AsTeS2 (P1) by HSE06 -> computed band gap 1.5 eV
Ta3O6N (Cc) by r2SCAN+rVV10 -> shear modulus μ 70 GPa, elastic modulus 186 GPa
VMnP (P4/nmm), (112) surface by r2SCAN+rVV10 -> work function φ 4.3 eV
BaRu2Sb2 (P4/nmm) by r2SCAN+rVV10 -> formation energy per atom -0.4 eV per atom
TiN(1 0 0) slab by PBEsol -> γ_surf 1.5 J/m^2
W2Cs3N5 (P-3m1) by r2SCAN -> formation energy per atom -0.6 eV per atom
MoAg2O4(1 0 1) slab (Fddd) by r2SCAN -> γ_surf 0.3 J/m^2
GaSCl (P3m1) by r2SCAN+D4 -> calculated density 3.23 g/cm³
ordered CoGe0.5Si0.5 (P21) by r2SCAN -> net magnetization 0.0 μ_B/atom
Al3Co (C2/m) by derived from r2SCAN, and from the RPA on the lowest face (on RPBE's orbitals, with r2SCAN's relaxation) -> product of shear modulus and interatomic spacing divided by the surface energy in the random phase approximation 13.3
CuZn2Al (Pmm2) by r2SCAN -> formation energy ΔE_cp relative to the most competing phases 74 meV/atom, atomization energy per atom 2.66 eV per atom, N(E_F) 0.22 per eV per atom
ScW3N6 (P63/mcm) by r2SCAN -> volume 12 Å^3/atom
Al2FeTe (P4/nmm) by r2SCAN (remark: the magnetic order is undecided) -> net magnetization 0.0 μ_B/atom
Hf3TiGe7TcF32 (P1) by r2SCAN+rVV10 -> bulk modulus 26 GPa
Sn5PbPt3 (Imm2) by r2SCAN -> volume 23 Å^3/atom
RuNaO3 (R-3) by r2SCAN, with faces that a learned potential relaxed and DFT didn't -> energy of formation of a 5 nm nanocrystal based on surface slabs optimised with an ML potential instead of DFT -1.351 eV per atom
Pd7Ag2F18 (P21/c) by r2SCAN+rVV10 -> formation energy per atom -1.4 eV per atom
Al8Zn16La5Ba2Na (P4/mmm) by r2SCAN+rVV10 -> volume 22 Å^3/atom
ZrBa4Li3Si4(0 0 1) slab (P-42m) by r2SCAN+rVV10 -> work function φ 2.1 eV
NiCu2SiS4(1 0 2) slab (Fmm2) by r2SCAN -> γ_surf 0.7 J/m^2
ZnMgBa2As2F2 (P-4m2) by r2SCAN -> electronic dielectric permittivity ε_el (r2SCAN meta-GGA) 6.19
Pa2CBr (R-3m) by r2SCAN+rVV10 -> formation energy per atom -0.8 eV per atom
Na3ScGe2Se6 (P-31c) by the study of doping limits (r2SCAN+rVV10, against HSE06's band edges) -> n-type pinning energy below the CBM 1.03 eV, p-type doping limit above the VBM 0.39 eV, doping limit (lesser of n-type and p-type) 0.39 eV
Ti2Lu2N3 (R-3m) by r2SCAN -> shear modulus μ 122 GPa, elastic modulus 301 GPa